First-principles data

We ran r2SCAN+U on CoAlIrO₆ (P-31c) and found that its 3d-projected local density of states at the Fermi level per eV per cobalt atom is 0.13, its 3p-projected local density of states at the Fermi level per eV per aluminum atom is 0.008, its 5d-projected local density of states at the Fermi level per eV per iridium atom is 0.35 and its 2p-projected local density of states at the Fermi level per eV per oxygen atom is 0.12.

When Rh₅In₃ (Cmmm) is calculated with r²SCAN, the 4d-projected local density of states at the Fermi level per eV per rhodium atom is 0.90, the 5s-projected local density of states at the Fermi level per eV per indium atom is 0.046 and the 5p-projected local density of states at the Fermi level per eV per indium atom is 0.14.

When Sr₆Pd₂Cu (C2/m) is calculated with r2SCAN+rVV10, the 4d-projected local density of states at the Fermi level per eV per strontium atom is 0.50, the 4d-projected local density of states at the Fermi level per eV per palladium atom is 0.038 and the 3d-projected local density of states at the Fermi level per eV per copper atom is 0.022.

We ran r²SCAN on La₂PtCu₃Sn₄ (P-4m2) and found that its 5d-projected local density of states at the Fermi level per eV per lanthanum atom is 0.60, its 4f-projected local density of states at the Fermi level per eV per lanthanum atom is 0.10, its 5d-projected local density of states at the Fermi level per eV per platinum atom is 0.33, its 3d-projected local density of states at the Fermi level per eV per copper atom is 0.11, its 5s-projected local density of states at the Fermi level per eV per tin atom is 0.059 and its 5p-projected local density of states at the Fermi level per eV per tin atom is 0.36.

We ran r²SCAN on Ca₅AuSi₂ (I4/mcm) and found that its 3d-projected local density of states at the Fermi level per eV per calcium atom is 0.41, its 5d-projected local density of states at the Fermi level per eV per gold atom is 0.025 and its 3p-projected local density of states at the Fermi level per eV per silicon atom is 0.28.

We ran r2SCAN+U+rVV10 on Rb₃Ag₂NiCl₈ (P-3m1) and found that its 4d-projected local density of states at the Fermi level per eV per silver atom is 0.34, its 3d-projected local density of states at the Fermi level per eV per nickel atom is 0.15 and its 3p-projected local density of states at the Fermi level per eV per chlorine atom is 0.20.

When SrAuSb (P6₃/mmc) is calculated with r2SCAN+rVV10, the 4d-projected local density of states at the Fermi level per eV per strontium atom is 0.011, the 5d-projected local density of states at the Fermi level per eV per gold atom is 0.011, the 5s-projected local density of states at the Fermi level per eV per antimony atom is 0.006 and the 5p-projected local density of states at the Fermi level per eV per antimony atom is 0.042.

We ran r²SCAN on PrNi (Cmcm) and found that its 5d-projected local density of states at the Fermi level per eV per praseodymium atom is 0.88 and its 3d-projected local density of states at the Fermi level per eV per nickel atom is 0.37.